compound & space group & system & functional & calculated band gap [eV] \\
\hline
In$_{2}$Al$_{2}$P$_{3}$Sb & Cm, #8 & - & hybrid DFT (HSE06) & 1.41 \\
Y2MgAl & P4/mmm & - & rSCAN & 0.00 \\
MgZrAg & P4/nmm & - & AM05 & 0.00 \\
Fr2PIBr4 & I4mm & - & DFT-PBEsol & 2.14 \\
ScInPbBr$_{6}$ & P312, #149 & - & OFR2 & 2.49 \\
Sn5GeSi3C & Cm & -1.5% biaxial strain in the (001) plane & SOGGA & 0.00 \\
CdAsP & I2$_{1}$2$_{1}$2$_{1}$, #24 & - & GAM & 0.38 \\
KNdTe$_{2}$ & R-3m, #166 & - & hybrid DFT (HSE06) & 1.88 \\